Computed values

KZn3Sb2As (P4/nmm, No. 129) was studied in r2SCAN+rVV10, where its calculated band gap equals 0.00 eV.
Within HSE06, NbBr2Cl3 (P63/mmc) is found to have a calculated band gap of 3.05 eV.